Computed values

| Formula | System | Functional | Remark | Energy of the proposed path's top relative to the gas-phase reactant [eV] |
|---|---|---|---|---|
| surface reaction RhH(CO)4(ads) → RhH(CO)3(ads) + CO(ads) on NH-covered Rh(111) (6.0 NH per nm²) | supercell area of 1.01 nm² | rev-vdW-DF2 | this method missed its lab check on clean surfaces' barriers; no saddle, as the path falls straight to the products | -2.89 |